Calculated properties

[RPBE] Cu at the (101̄2)[12̄10] symmetric tilt grain boundary in hcp Ru, 1.46 at/nm² of solute (remark: the same calculation in r2SCAN missed its lab check): segregation energy from its most stable site in bulk Ru (negative if bound) (most stable site) = -0.49 eV